the (11-20) trigonal Cu<sub>2</sub>Al<sub>3</sub> surface in P-3m1 was studied in r2SCAN meta-GGA, where its workfunction equals 4.6 eV.
Within r2SCAN meta-GGA, the (10-10) hexagonal Zr<sub>6</sub>MnBi<sub>2</sub> surface in P-62m is found to have a workfunction of 3.8 eV.
the (2-1-13) rhombohedral Nb<sub>8</sub>Rh surface in R-3 was studied in r2SCAN meta-GGA, where its workfunction equals 4.4 eV.
Within r2SCAN meta-GGA, the (100) tetragonal Zr<sub>4</sub>PdGa surface in I422 is found to have a workfunction of 3.2 eV.
Within r2SCAN meta-GGA, a (103) slab of TmFe2B2 in I4/mmm, no. 139 is found to have a workfunction of 3.4 eV.
Within r2SCAN meta-GGA, the (011) orthorhombic TaGe surface in Immm is found to have a workfunction of 4.6 eV.
Within r2SCAN meta-GGA, the (011) surface of Ce3Ag4Sn4 in Immm is found to have a workfunction of 3.7 eV.
Within r2SCAN meta-GGA, the (10-17) rhombohedral AgZnAl<sub>2</sub> surface in R-3m is found to have a workfunction of 4.3 eV.
the (10-10) rhombohedral Zr<sub>3</sub>N surface in R-3c was studied in r2SCAN meta-GGA, where its workfunction equals 3.0 eV.
the (101) orthorhombic ErPtSi surface in Pnma was studied in r2SCAN meta-GGA, where its workfunction equals 3.1 eV.
the (01-15) rhombohedral GaGeO<sub>2</sub> surface in R-3m was studied in r2SCAN meta-GGA, where its workfunction equals 4.9 eV.
the (110) cubic PdIn<sub>2</sub> surface in Fm-3m was studied in r2SCAN+rVV10, where its workfunction equals 4.4 eV.
The (001) surface of Sc2Sb in P4/nmm was studied in r2SCAN meta-GGA, where its workfunction equals 2.9 eV.
Within r2SCAN meta-GGA, the (010) monoclinic Co<sub>3</sub>Sn<sub>5</sub>Ge surface in C2/m is found to have a workfunction of 4.5 eV.
Within r2SCAN meta-GGA, the (104) tetragonal Ta<sub>5</sub>W<sub>3</sub> surface in P4/mmm is found to have a workfunction of 4.9 eV.
Within r2SCAN+rVV10, the (10-12) trigonal LaAl<sub>2</sub>Ge<sub>2</sub> surface in P-3m1 is found to have a workfunction of 4.1 eV.
Within r2SCAN meta-GGA, the (100) tetragonal ThRhSi<sub>3</sub> surface in I4mm is found to have a workfunction of 3.9 eV.
Within r2SCAN meta-GGA, the (111) orthorhombic Sc<sub>4</sub>Ni<sub>3</sub>Ir surface in Pmmm (without spin polarization) is found to have a workfunction of 3.5 eV.
the (0001) trigonal CrTi<sub>2</sub>O<sub>6</sub> surface in P-31m was studied in r2SCAN+U+rVV10, where its workfunction equals 7.8 eV.
the (0001) rhombohedral SrCu<sub>4</sub>As<sub>2</sub> surface in R-3m was studied in r2SCAN meta-GGA, where its workfunction equals 2.4 eV.
Within DFT-LDA, the (210) B2 OsSi surface is found to have a workfunction of 5.0 eV.
the (2-1-13) rhombohedral Pd<sub>20</sub>Sb<sub>7</sub> surface in R-3 was studied in r2SCAN+rVV10, where its workfunction equals 4.8 eV.
the (100) monoclinic BaPt<sub>2</sub>SnSb surface in P2<sub>1</sub>/m was studied in r2SCAN meta-GGA, where its workfunction equals 3.8 eV.
The (001) surface of Y4N3 in C2/m was studied in r2SCAN meta-GGA, where its workfunction equals 3.3 eV.
The (001) surface of ZrPd2Cu in Pmmn was studied in r2SCAN meta-GGA, where its workfunction equals 4.5 eV.
the (11-1) monoclinic MgIrO<sub>4</sub> surface in P2<sub>1</sub>/c was studied in r2SCAN meta-GGA, where its workfunction equals 6.8 eV.
Within r2SCAN+rVV10, the (321) B2 YSb surface is found to have a workfunction of 4.0 eV.
Within r2SCAN meta-GGA, the (010) monoclinic AgSn<sub>2</sub>As<sub>3</sub> surface in Cc is found to have a workfunction of 4.7 eV.
the (0001) hexagonal BaNi<sub>3</sub>Si<sub>2</sub> surface in P6<sub>3</sub>/mmc (without spin polarization) was studied in r2SCAN meta-GGA, where its workfunction equals 2.1 eV.
the (113) monoclinic Zr<sub>3</sub>NiGa<sub>3</sub> surface in C2/m (without spin polarization) was studied in r2SCAN meta-GGA, where its workfunction equals 4.3 eV.
The (11-3) surface of Pb5Bi4 in P21/m was studied in r2SCAN+rVV10, where its workfunction equals 3.9 eV.
Within r2SCAN+rVV10, the (001) orthorhombic HfZr<sub>2</sub>Rh<sub>3</sub> surface in Immm is found to have a workfunction of 4.0 eV.